Computed values

formula  symmetry  method  result
magnesium zinc tin fluoride Mg2ZnSnF8  Cmmm  r2SCAN shifted to the HSE06 gap  refractive index na at 589 nm 1.61; real part of the refractive index for E ∥ b at 589 nm 1.61; index of refraction for c-polarized light (589 nm) 1.64
MTT-type zeolite SiO2  Pmmn  r2SCAN with spin–orbit coupling  spin-splitting energy ΔE (VB) 0.00 meV; coefficient α of the SOC-induced valence-band spin splitting 0.00 eV Å; conduction band spin-splitting energy 0.00 meV; spin-splitting coefficient α for conduction electrons 0.00 eV Å
intermetallic Mg2CuZn2  Pmmn  r2SCAN meta-GGA  cell volume per atom 16 Å^3/atom
cesium niobium telluride Cs2NbTe3  Cmcm  r2SCAN+rVV10  effective mass of holes in the c direction 4.3 m_0; hole effective mass along the b axis 38 m_0
Cs2USb2S6  C2/m  r2SCAN+rVV10  computed Eg (direct) 0.85 eV; computed band gap including spin-orbit coupling 0.67 eV
sodium lead fluoride NaPbF3  R3c  r2SCAN shifted to the HSE06 gap with spin–orbit coupling  direct absorption onset at α = 1 μm⁻¹ 5.48 eV; computed absorption onset energy minus bandgap 0.10 eV; direct absorption onset at α = 10 μm⁻¹ 5.67 eV; coefficient of direct absorption for 589 nm light 0.00 per μm; ideal solar cell efficiency for a 0.5 μm thick absorber with direct absorption only 0.0 %
MnO2  I4/m  r2SCAN+U  spacing between the uppermost valence band and the next one of like spin 0.28 eV
HgGeTeO6  P312  r2SCAN meta-GGA  splitting of the top two valence bands 0.00 eV